DFT results

HISS predicts that N on Si's site with added H near the interface of SiO2 on Si0.75Ge0.25(001) strained to Si (8.1 Å into the Si0.75Ge0.25 from interface 1) (remark: one site in one model; one charge is only metastable; the passivant doesn't stay bonded at the defect; the same calculation in HSE06 missed its lab check) has an Et − Ev (+1/0), Si0.75Ge0.25 of -0.28 eV.

HISS predicts that an O vacancy with added 2 H near the interface of HfO2/SiO2 on Si0.75Ge0.25(001) strained to Si (1.3 Å into the amorphous SiO2 from interface 1, the upper (001) face of Si0.75Ge0.25 against SiO2) (remark: one site in one model; one charge is only metastable; the same calculation in HSE06 missed its lab check) has an Et − Ev (+2/0), Si0.75Ge0.25 of -1.11 eV.